Simulation summary

Compound; Space group; System; Method; Result
HfZrIr2Co2Cd2; P-4m2, No. 115; -; MACE-MPA-0 (machine-learned potential); "G_Hill 47.77 GPa; Young's modulus (Voigt–Reuss–Hill average) 130.5 GPa; single-crystal elastic constant C11 257.0 GPa; single-crystal elastic constant C12 77.41 GPa; single-crystal elastic constant C13 151.1 GPa; single-crystal elastic constant C33 186.7 GPa"
CsNa2SbSe4; I-42m, No. 121; -; PET-OMat-S (machine-learned potential); formation energy per atom -0.8 eV atom⁻¹
Ba2RuHgO6; Fm-3m, No. 225; -; PBEsol+DMFT; theoretical energy band gap 0.0 eV
CaH2; P42/mnm; -; RPA@r2SCAN; structural energy difference relative to the P63/mmc form 20.64 meV atom⁻¹
ZnP2 (zinc diphosphide); R3m, No. 160; (11-20) biaxial strain, ε = +0.5%; r2SCAN; "density of states within about 0.2 eV of the Fermi energy 0.307 states/eV per atom; Fermi-surface average of vF 9.706 10⁵ m/s; energy relative to the unstrained structure 0.357 meV atom⁻¹; direction-averaged in-plane stress σip (positive for tension) 0.780 GPa"
Ta4AlW5; P4/mmm, No. 123; -; r2SCAN+SOC; theoretical energy band gap 0.0 eV
Nb3CrAl2C2; P3m1; -; PBEsol; "lattice parameter along the a axis 3.039 Å; c-axis length 13.48 Å; volumetric mass density 6.297 g/cc; mean distance to the closest neighbouring atom 2.265 Å"
Ni2AuTe6; P-31m; -; OFR2; formation energy per atom -0.2 eV atom⁻¹